Calculated properties

lead titanium oxide (Pb₃Ti₂O₇) in I4/mmm by PBEsol -> formation energy -2.1 eV per atom
potassium gold manganese chloride (K₂AuMnCl₆) in P3̄m1 by PBE -> formation energy -1.2 eV per atom
Fe5Pt3 in Cmmm by PBEsol (remark: doubtful: it includes the strain energy of another functional's geometry) -> formation energy -0.1 eV per atom
Pt₂In₃ intermetallic in P3̄m1 by PBE -> formation energy -0.5 eV per atom